Computed values

| formula | space group | method | result |
|---|---|---|---|
| Mo2Ir | I4/mmm | DFT-PBEsol | formation enthalpy -0.11 eV atom⁻¹ |
| tetradymite-type Hf2PTe2 | - | DFT (LDA) | DOS within ~0.2 eV of EF 0.357 states/eV per atom |
| Mg2AlGeP | P2_1/m | PET-OMAD-S (machine-learned potential) | volume per atom 19.7 Å^3/atom |
| Ba3MgO | Pm-3m | WC | DOS within ~0.2 eV of EF 1.012 states/eV per atom |